Calculated properties

YbIrSn in #189 by r2SCAN -> ε2 at 0.5 eV excluding the intraband (Drude) term 99, ε2 at 0.75 eV excluding the intraband (Drude) term 64, ε2 at 1 eV excluding the intraband (Drude) term 32, ε2 at 1.25 eV excluding the intraband (Drude) term 36, ε2 at 1.5 eV excluding the intraband (Drude) term 25, ε2 at 2 eV excluding the intraband (Drude) term 18
LaPd2Al8 in #12 by r2SCAN -> elastic modulus c44 76.5 GPa, elastic modulus c55 58.3 GPa, elastic modulus c66 53.7 GPa, elastic modulus c15 4.6 GPa, elastic modulus c25 -17.6 GPa, elastic modulus c35 -0.2 GPa